Calculated properties

r2SCAN ΔSCF on r2SCAN+rVV10 geometries run on hydroxylated monoclinic HfO2(001), with 7.6 bridging OH per nm², surface Hf atom (bonded to 7 O; 1.4 Å below the adsorbate-free surface's top heavy atom) beside reacted XeF2 (split into Xe (with no bond to the surface) and 2 × F (on Hf)), coverage 0.95 per nm² (remark: its lab check passed, but had no case like this; its calibration, in a metal, may not carry over; other products may be lower; less sure for a transition metal in a compound) finished: E_B(Hf 4f7/2) (adsorbate-free surface E_vac = 0, calibrated to one experimental line) = 21.13 eV